Computed values

Ba₂Pt₂Ga in No. 15
functional: DFT (r2SCAN)
elastic constant (C46): 3.9 GPa

VMo₁₅ in No. 65
functional: DFT (r2SCAN)
elastic constant (C11): 484 GPa
elastic constant (C12): 161 GPa
elastic constant (C13): 161 GPa
elastic constant (C22): 424 GPa
elastic constant (C23): 221 GPa
elastic constant (C33): 423 GPa